## bare TiN(100) surface, surface Ti atom (bonded to 5 N, and to 2 C of the adsorbate; 0.4 Å above the adsorbate-free surface's top heavy atom) beside intact adsorbed 3-hexyne, coverage 0.86 per nm²
RPBE ΔSCF on r2SCAN+rVV10 geometries results
remark: its lab check passed, but had no case like this; a bond of the surface opens
XPS chemical shift of Ti 2p3/2 from the substrate component: 0.00 eV